{"compound": "Si₂W", "space_group": "I4/mmm, No. 139", "system": "W-rich by 0.2 at.%", "method": "PBEsol + transition-state theory with r2SCAN vibrations", "remark": "the same calculation in r2SCAN missed its lab check on diffusion in compounds; a lower path may exist; may not be converged with the cell's size", "E_a of the formula-unit net-transport diffusivity (not tracer) at 300 °C, ∥ c [eV]": 3.16, "log10 D_c of whole formula units (D_c in cm²/s, net transport along c, not tracer) at 100 °C": -46.1, "log10 D_c of whole formula units (D_c in cm²/s, net transport along c, not tracer) at 300 °C": -31.2, "log10 D_c of whole formula units (D_c in cm²/s, net transport along c, not tracer) at 400 °C": -27.0}